Computed values

scalar-relativistic ωB97M-V predicts that an isolated pair of neutral Ag and I atoms (lowest electronic state found, relative to the separate atoms) (remark: not checked against measurements) has an E_int at R = 0.35 Å of 9223.3 eV, an E_int at R = 0.4 Å of 6408.8 eV, an E_int at R = 0.45 Å of 4651.9 eV, an E_int at R = 0.5 Å of 3458.9 eV, an E_int at R = 0.6 Å of 1964.3 eV and an E_int at R = 0.7 Å of 1140.8 eV.
scalar-relativistic ωB97M-V gives the Cl–Tc pair (neutral atoms, isolated) (state: lowest found, energy reference: free atoms) (remark: not checked against measurements) an E_int at R = 2 Å of -3.169 eV.
scalar-relativistic r²SCAN gives an isolated pair of neutral Ne and Rb atoms (lowest electronic state found, relative to the separate atoms) (remark: not checked against measurements) an E_int at R = 3 Å of 0.051 eV.
scalar-relativistic r²SCAN predicts that the Rh–Te pair (neutral atoms, isolated) (state: lowest found, energy reference: free atoms) (remark: not checked against measurements) has an E_int at R = 1.4 Å of 43.53 eV, an E_int at R = 1.5 Å of 26.80 eV, an E_int at R = 1.6 Å of 15.69 eV, an E_int at R = 1.8 Å of 3.942 eV, an E_int at R = 2 Å of -0.881 eV and an E_int at R = 2.2 Å of -2.701 eV.